With GAM, we obtain for a freestanding sheet of MgI₂ in P3m1 (2 layers) a harmonic average of the effective mass of holes over crystal directions of 0.713 m0.

With r2SCAN, we obtain for Na5HCl4 in I4/mmm a harmonic average of the effective mass of holes over crystal directions of 2.973 m0.